Simulation summary

HSE06 predicts that H interstitial near the nitrided SiO2/4H-SiC interface on the polar faces (in amorphous SiO2, 3.5 Å from interface 1 (nitrided SiO2 on Si-face 4H-SiC(0001)), bonded to 1 O for q = +1 and 1 Si for q = -1) (remark: one site in one model; its depth differs with its charge; this method missed its lab check) has an effective U for charge state 0 of -1.37 eV.
HSE06 predicts that the molecular O2 interstitial defect in a-InGaZnO4 cooled at a rate of 270 K ps⁻¹ (void-adjacent site whose q = 0 configuration is triplet O2 with neither O metal-bound) (remark: a learned potential made the glass; not checked against measurements, and a related check on crystals missed; one site in one model) has an effective correlation energy U_eff of 0.01 eV.